{"compound": "single N-for-O substitution in an amorphous oxide with cation composition In:Ga:Zn = 1:1:2", "system": "at an O site originally bonded to In at 2.04 Å, Zn at 2.07 Å, Zn at 2.10 Å, In at 2.17 Å, Fermi level at the conduction band minimum, against ½N2 and ½O2", "method": "DD-PBE0", "remark": "a learned potential made the glass; not checked against measurements, and a related check on crystals missed; a single hole may be bound too weakly; one site in one model", "formation energy in charge state 0 [eV]": 4.62}
{"compound": "the gas-phase ion-pair formation e⁻ + Sn(nBu)Cl3 → Sn(nBu)Cl2⁺ + Cl⁻ + e⁻", "method": "PBE0-D3(BJ)//ωB97X-D3(BJ)", "remark": "not checked against measurements", "thermochemical threshold at 0 K [eV]": 7.45}
{"compound": "a-HfO2 with an OH site density of 6.7 sites/nm²", "system": "reaction [CH3O3S]* + Hf(NMe2)4 → NMe2* + [CH3O3S]Hf(NMe2)3* (Hf(NMe2)4 = tetrakis(dimethylamido)hafnium) at a full inhibitor layer of methanesulfonic acid (bound by MeSO3H + OH* → CH3SO3* + H2O; 4.2 per nm²), less one molecule per cell,, 1.19 nm² supercell, gas pressure 10 Pa", "method": "transition-state theory on rev-vdW-DF2//r2SCAN+rVV10", "remark": "not checked against measurements; from a constrained structure, not a true saddle; one patch of a glass that a learned potential made; the reference layer relaxed to a lower form; with estimated vibrations", "lg(k/s⁻¹) for the reaction starting from the adsorbed state, 250 °C": -0.9}
{"compound": "bare TiN(100)", "system": "reaction phenol → C6H5O* + H* (by C-H scission, with the H going to the surface's N), 1.16 nm² cell, gas at 10 Pa", "method": "transition-state theory on rev-vdW-DF2//r2SCAN+rVV10", "remark": "this method missed its lab check on sticking probabilities; with estimated vibrations", "lg(k/s⁻¹) for the reaction starting from the adsorbed state, 250 °C": 1.1}
{"compound": "gas-phase dissociative electron attachment e⁻ + AlH(NMe2)2 → AlH(NMe2)⁻ + NMe2", "method": "r2SCAN-D4//ωB97X-D3(BJ)", "remark": "not checked against measurements", "thermochemical threshold at 0 K [eV]": 2.67}
{"compound": "cubic boron nitride", "system": "H_{i}-H_{i}, charge 0, atom: B with 2 H at 1.09 to 1.44 Å and 3 N at 1.54 Å, 1.1 Å from the defect", "method": "r2SCAN ΔSCF", "remark": "such values missed their lab check, which had only other elements", "B 1s core-level binding energy shift from the defect-free crystal [eV]": -1.49, "initial-state contribution to the B 1s core-level shift relative to the perfect crystal [eV]": -1.17, "screening contribution to the B 1s binding-energy shift with respect to the pristine crystal [eV]": -0.32}
{"compound": "clean rhodium (111) surface", "system": "ordered monolayer of the thiol C18H38S (R-SH → RS* + ½ H2, R = octadecyl), surface density 4.02 molecules per nm², 1 in each cell", "method": "optB88-vdW on rev-vdW-DF2 geometries", "remark": "not checked against measurements", "energy of reaction per attached molecule starting from the unfunctionalised substrate and the gas (negative if downhill) [eV]": -4.07}
{"compound": "Si0.5Ge0.5(100)-(2×1), with one H on each dimer atom, after replacing 3.3 H per nm² by Cl", "system": "reaction H(surface) + HCl(g) → Cl(surface) + H2(g), 1.23 nm² cell", "method": "rev-vdW-DF2//r2SCAN+rVV10", "remark": "r2SCAN+rVV10 missed its lab check on metals; one random arrangement of the alloy", "average reaction energy from zero to this coverage [eV]": -0.85, "average reaction energy from 1.6 per nm² to this coverage [eV]": -0.85}
{"compound": "amorphous InGaZnO4 (cooled at 3 K/ps)", "system": "O atom (bonded to 1 In and 3 Zn at 1.93 to 2.16 Å), defect-free, quenched sample 4", "method": "DFT-r2SCAN", "remark": "such values missed their lab check; a learned potential made the glass; the sign means little, as η is near 1", "NQCC C_Q for ¹⁷O [MHz]": -2.44, "EFG tensor asymmetry": 0.92}
{"compound": "pristine Ru(0001)", "system": "bis(ethylcyclopentadienyl)ruthenium adsorbed on a full inhibitor layer of butanethiol (bound by BuSH → C4H9S* + ½ H2; 5.7 per nm²), 1.57 nm² surface unit cell", "method": "optB88-vdW//r2SCAN+rVV10", "remark": "not checked against measurements", "molecular adsorption energy (negative if bound) [eV]": -0.75}
{"compound": "SiC", "space_group": "P63mc", "system": "Pb on Si's site at the triple Shockley stacking fault (5,3) on (0001), 4H polytype, Zhdanov numbers counted towards the Si face, charge 0, relative to its hexagonal site in the bulk", "method": "HSE06 on r2SCAN geometries (VASP)", "remark": "not checked against measurements", "E_site (cubic stacking, 0.9 Å from the fault midplane toward the anion face) [eV]": 0.048, "site energy at 1.6 Å from the fault center toward the cation face (hexagonal stacking) [eV]": -0.005}
{"compound": "α-quartz silicon dioxide", "system": "As_{O} defect, charge +1, atom: O with 2 Si at 1.66 to 1.67 Å, 2.6 Å from the defect", "method": "DFT-r2SCAN", "remark": "the ground state's spin is unsure", "QTAIM atomic charge of O in the ground state [e]": -1.57, "Bader charge difference Δq of O (defective minus pristine crystal) [e]": 0.05}